Hg4S2SeTe (P3m1, #156), -3% biaxial strain in the (11-20) plane
functional: PET-OMat-S (machine-learned potential)
energy relative to the unstrained cell: 10.03 meV/atom
mean in-plane stress, positive in tension: -1.634 GPa

Al2GeSiO7 (Cm), -2.25% biaxial strain in the (001) plane, other dimensions held
functional: PET-OMat-S (machine-learned potential)
energy relative to the unstrained cell: 12.35 meV/atom
mean in-plane stress, positive in tension: -8.652 GPa

6H-ZnS (P63mc), +1.6% biaxial strain in the (0001) plane
functional: Stillinger-Weber (force field)
energy relative to the unstrained cell: 2.895 meV/atom
mean in-plane stress, positive in tension: 1.471 GPa

Hf2MoN3 (P-3m1, #164), -1.2% biaxial strain in the (0001) plane
functional: PET-OMAD-S (machine-learned potential)
energy relative to the unstrained cell: 4.280 meV/atom
mean in-plane stress, positive in tension: -4.655 GPa

CoNi4Si10 (R-3m, #166), +1% uniaxial strain along [0001]
functional: MACE-MPA-0 (machine-learned potential)
energy relative to the unstrained cell: 0.716 meV/atom
uniaxial stress, positive in tension: 1.715 GPa

Nb2O5 (Pmmn, #59), -1.2% biaxial strain in the (001) plane
functional: SevenNet-l3i5 (machine-learned potential)
energy relative to the unstrained cell: 4.907 meV/atom
mean in-plane stress, positive in tension: -4.453 GPa

Sc2Y2AlN5 (R3m), +2.25% biaxial strain in the (0001) plane
functional: PBEsol
energy relative to the unstrained cell: 15.36 meV/atom
mean in-plane stress, positive in tension: 9.082 GPa

Mg5ZnO6 (P31m, #157), +3% biaxial strain in the (10-10) plane
functional: PBEsol
energy relative to the unstrained cell: 11.40 meV/atom
mean in-plane stress, positive in tension: 5.475 GPa

Sn2GeSiO8 (Cmm2, #35), -1% biaxial strain in the (001) plane
functional: MACE-MPA-0 (machine-learned potential)
energy relative to the unstrained cell: 2.177 meV/atom
mean in-plane stress, positive in tension: -3.360 GPa

BaSrTi2O6 (Fm-3m, #225), +0.75% biaxial strain in the (001) plane
functional: rigid-ion Morse (force field)
energy relative to the unstrained cell: 0.981 meV/atom
mean in-plane stress, positive in tension: 1.663 GPa

Sn2Ge2SeTe3 (Pm, #6), +1% biaxial strain in the (001) plane
functional: rev-vdW-DF2
energy relative to the unstrained cell: 1.201 meV/atom
mean in-plane stress, positive in tension: 0.679 GPa

WMo2Si6 (C222, #21), -4.5% biaxial strain in the (001) plane
functional: PBE
energy relative to the unstrained cell: 82.36 meV/atom
mean in-plane stress, positive in tension: -23.73 GPa

Pt2Pd2GeSi3 (Pm, #6), -4.5% biaxial strain in the (001) plane
functional: PET-OMAD-S (machine-learned potential)
energy relative to the unstrained cell: 42.72 meV/atom
mean in-plane stress, positive in tension: -10.06 GPa

2H-SiC, -2.25% uniaxial strain along [11-20]
functional: PET-OMat-S (machine-learned potential)
energy relative to the unstrained cell: 8.116 meV/atom
uniaxial stress, positive in tension: -11.07 GPa

B1 PbS, +2.4% uniaxial strain along [001], other dimensions held
functional: PET-OMat-S (machine-learned potential)
energy relative to the unstrained cell: 5.132 meV/atom
uniaxial stress, positive in tension: 2.421 GPa

Na6SbBi (P-6m2), +1% uniaxial strain along [1-100]
functional: LDA
energy relative to the unstrained cell: 0.320 meV/atom
uniaxial stress, positive in tension: 0.339 GPa

chalcopyrite AgAlTe2, +1.6% biaxial strain in the (001) plane, other dimensions held
functional: PET-OMat-S (machine-learned potential)
energy relative to the unstrained cell: 4.500 meV/atom
mean in-plane stress, positive in tension: 1.350 GPa

Ti2WMoSi4 (Pm), +2% biaxial strain in the (001) plane
functional: PET-MAD-S 1.6 (machine-learned potential)
remark: doubtful: it relaxed to a cell whose proportions differ from the given one's by over 8%
energy relative to the unstrained cell: 11.17 meV/atom
mean in-plane stress, positive in tension: 5.959 GPa

anatase-type ZrO2 (I4_1/amd, #141), +0.5% uniaxial strain along [001]
functional: PBEsol
energy relative to the unstrained cell: 0.103 meV/atom
uniaxial stress, positive in tension: 0.625 GPa

sphalerite-type CdTe, -1.2% uniaxial strain along [110]
functional: PET-OMat-S+D3(BJ) (machine-learned potential)
energy relative to the unstrained cell: 0.421 meV/atom
uniaxial stress, positive in tension: -0.348 GPa

Ga3AlSb4 (Amm2, #38), +2% uniaxial strain along [010], other dimensions held
functional: PET-MAD-S 1.6 (machine-learned potential)
energy relative to the unstrained cell: 3.262 meV/atom
uniaxial stress, positive in tension: 1.782 GPa

layered hexagonal ScN, -1% uniaxial strain along [0001]
functional: PBEsol
energy relative to the unstrained cell: 1.524 meV/atom
uniaxial stress, positive in tension: -3.572 GPa

VOF3 (P2_1/c, #14), -1.5% biaxial strain in the (010) plane
functional: PBE+D3(BJ)
energy relative to the unstrained cell: 1.461 meV/atom
mean in-plane stress, positive in tension: -0.671 GPa

β-cristobalite SiO2 (I-42d, #122), +1% biaxial strain in the (001) plane
functional: PBE
energy relative to the unstrained cell: 0.127 meV/atom
mean in-plane stress, positive in tension: 0.418 GPa